Q: What does SG4 give for a (100) slab of orthorhombic Ba2 Bi1 Hg1 Sb1 [Cmc21, No. 36] (slab thickness = 4.9 Å)?
A: The E_vac − E_CBM is 1.58 eV.

Task: estimate the rVV10 result for the point defect Ge_Sn in trigonal Pt2 S4 Se2 Sn1 [P3m1, No. 156] (1 out of 4).
Answer: substitution energy E_sub 0.60 eV

Q: What does optPBE-vdW give for tetragonal intermetallic Ta2VCr [P4/mmm, No. 123]?
A: The calculated VBM–CBM gap is 0.00 eV.

Q: What does PBEsol give for the point defect v_Ga⁰ (site 2 of 3) in orthorhombic Al1 As1 Ga3 P3 [Pmm2, No. 25] (32 atoms per supercell)?
A: The calculated largest energy gap near the Fermi level is 1.108 eV and the calculated occupied-unoccupied gap is 0.000 eV.

Task: estimate the HSE06 result for the point defect v_P⁰ in a sheet of F2 O6 P2 Zr1 (33 atoms per supercell).
Answer: E_vac − E_CBM 4.92 eV

Q: What does r2SCAN give for the point defect v_Mo⁰ in tetragonal intermetallic MoPd3 [I4/mmm, No. 139] (36 atoms per supercell)?
A: The density of states within about 0.4 eV of the Fermi energy is 0.736 states/eV per atom.

Q: What does HSE06 give for the point defect B_i⁰ in orthorhombic intermetallic Ti5Mo3 [Pmm2, No. 25] (32 atoms per supercell)?
A: The density of states within about 0.4 eV of the Fermi energy is 0.903 states/eV per atom.

Q: What does SevenNet-l3i5 (machine-learned potential) give for a (110) slab of tetragonal intermetallic V5Cr3 [P4/mmm, No. 123] (slab thickness = 4.1 Å)?
A: The surface energy is 2.56 J/m^2.

Q: What does r2SCAN give for Sc4Cu3AgO8 [R-3m]?
A: The m_e* is 0.67 m0.

Q: What does BEEF-vdW give for LaPd6Te2 [I4mm] (remark: doubtful: it includes the strain energy of another functional's geometry)?
A: The formation enthalpy is -0.52 eV atom⁻¹.

Q: What does HSE06 give for a neutral Cu vacancy in a sheet of CuGeO3 (30-atom cell) (remark: not the ground state)?
A: The E_vac − E_CBM is 6.83 eV.

Task: estimate the r2SCAN+D3(BJ) result for the point defect v_Sn⁰ (site 3 of 5) in monoclinic Mg3Sn5O8 (magnesium tin oxide) [Pm, No. 6] (supercell size: 32 atoms, reference: pure elements).
Answer: energy of formation 2.11 eV

Q: What does HSE06 give for a (10-10) slab of hexagonal intermetallic GdAuSn [P63mc, No. 186] (slab thickness = 12.1 Å) (remark: doubtful: it includes the strain energy of another functional's geometry)?
A: The surface energy is 1.36 J/m^2.

Task: estimate the PBEsol result for trigonal YNi6Ge6 (yttrium nickel germanide) [P-31m, No. 162].
Answer: density of states within about 0.4 eV of the Fermi energy 0.551 states/eV per atom

Q: What does BEEF-vdW give for the point defect Fe_Mo (site 3 of 3) in monoclinic TaMo3Se8 (tantalum molybdenum selenide) [Pm, No. 6] (1 out of 6) (remark: doubtful: it includes the strain energy of another functional's geometry)?
A: The substitution energy E_sub is 1.31 eV.

Task: estimate the r2SCAN result for Au substituting for Co in Ir3Co [Imm2] (1 in 9).
Answer: density of states within about 0.4 eV of the Fermi energy 0.848 states/eV per atom, spin polarization near the Fermi level -18.17 %, cell spin magnetic moment 25.38 Bohr magnetons and highest spin magnetic moment among all atomic sites 2.179 Bohr magnetons

Q: What does PBEsol give for a (100) slab of tetragonal C1 Cr2 La2 Si2 [I4/mmm, No. 139] (slab thickness = 4.0 Å)?
A: The net spin moment is 0.11 μB/atom.

Task: estimate the LDA result for the point defect As_S (site 1 of 2) in triclinic C2 N2 S2 Sn1 [P-1, No. 2] (1 out of 8).
Answer: cell spin magnetic moment 0.999 Bohr magnetons and highest spin magnetic moment among all atomic sites 0.282 Bohr magnetons

Q: What does r2SCAN+SOC give for a (101) slab of tetragonal U3Si (triuranium silicide) [I4/mcm, No. 140] (slab thickness = 7.3 Å)?
A: The workfunction is 3.41 eV.

Q: What does r2SCAN give for the (001) surface of CaO2 [Immm] (6.8 Å film)?
A: The E_vac − E_CBM is 1.80 eV.

Q: What does PBEsol give for a neutral V-on-Zn antisite in V2Co2Zn [P4/mbm] (30-atom cell)?
A: The density of states within about 0.4 eV of the Fermi energy is 0.898 states/eV per atom, the spin polarization near the Fermi level is 4.04 %, the cell spin magnetic moment is 2.923 Bohr magnetons and the highest spin magnetic moment among all atomic sites is 1.662 Bohr magnetons.

Q: What does r2SCAN+rVV10 give for the point defect Fe_Ga in tetragonal Ni2GaO4 (nickel gallium oxide) [I41/amd, No. 141] (1 out of 4)?
A: The substitution energy E_sub is 1.48 eV.

Task: estimate the r2SCAN+D3(BJ)-ATM result for the point defect H_O (6-fold site) in T′-phase lanthanum copper oxide (1 out of 20).
Answer: density of states within about 0.4 eV of the Fermi energy 0.108 states/eV per atom

Task: estimate the WC result for P substituting for Se in Cu2PdGeSe4 [I-42m] (1 in 16).
Answer: density of states within about 0.4 eV of the Fermi energy 0.546 states/eV per atom